Computed values

orthorhombic TiSi [Pnma], one excess Ag atom, in a Si site, the original Si pushed off it | r2SCAN | QTAIM atomic charge q(Ag): -1.10 e | Ag magnetic moment: 0 μ_B | V_rel: 24.8 Å3 | shortest silver-silicon distance: 2.30 Å | shortest silver-titanium distance: 2.66 Å